DFT results

- titanium telluride Ti₅Te₈ (C2/m), neutral C at an interstitial site (Cᵢ), 26-atom supercell: r2SCAN D(E) averaged from about 0.4 eV below to about 0.4 eV above E_F 0.665 states/eV per atom
- Ca2VO3 (Immm), neutral V-on-Ca antisite, 36-atom cell, from the pure elements: PBEsol defect formation enthalpy ΔH_f 3.00 eV
- Mn1 O5 Se2 (C2/c): LDA theoretical VBM–CBM gap 1.61 eV
- Al2 Ga4 N5 P1 (R3), substitutional As impurity at the N site (As(N)) (site 3 of 3), 1 of 10 replaced: N12-SX theoretical widest DOS gap near the Fermi level E_F 1.793 eV, theoretical HOMO-LUMO energy gap ΔE_HL 1.793 eV
- PtAg3 (R-3m), (11-20) surface, 7.0 Å film: r2SCAN surface energy 1.32 J/m²
- Pb6 S5 Te1(110) (P2/m), 11.0 Å thick layer: PBEsol ionization energy 4.89 eV
- NbC (P63/mmc): r2SCAN unit-cell parameter a 3.151 Å, c lattice constant 15.68 Å
- zirconium niobium tungsten carbide Zr₂Nb₂WC₅ (Cm): TM D(E) averaged from about 0.4 eV below to about 0.4 eV above E_F 0.308 states/eV per atom
- anatase (TiO₂): PBEsol E_f -3.16 eV atom⁻¹ [observed: formation enthalpy -939.7 kJ/mol (anatase, 298 K)]
- scandium tin telluride ScSnTe (P4/nmm), (001)-oriented surface, 8.8 Å thick layer: HSE06 electron work function 5.47 eV
- Ti2NbZn (I4/mmm), neutral Ti-on-Zn antisite, 36-atom cell: r2SCAN mean radial displacement of the defect's first coordination shell (positive outward) 0.021 Å, largest host-atom relaxation distance 0.052 Å
- JBW-type SiO₂, substitutional N impurity at the O site (N(O)) (site 2 of 4), 1 of 24 replaced: BLYP total magnetization of the cell 1 μB, largest atomic spin magnetic moment 0.540 μB
- C1 Ge11(100) (C2), 8.1 Å thick layer: WC electron work function 4.51 eV
- Pb2 S3 Se1 Sn2(110) (P4mm), 11.7 Å thick layer: PBEsol CBM depth below vacuum 3.40 eV
- yttrium palladium aluminum silicide Y₃PdAl₃Si₂ (P6̄2m), (101̄0)-oriented surface, 17.8 Å thick layer: HSE06 D(E) averaged from about 0.2 eV below to about 0.2 eV above E_F 0.283 states/eV per atom
- vacancy-ordered double perovskite Rb₂HfCl₆: HSE06 unit-cell parameter a 10.37 Å, volumetric mass density 3.353 g cm⁻³, mean nearest-neighbour (NN) spacing 2.723 Å, shortest interatomic distance 2.453 Å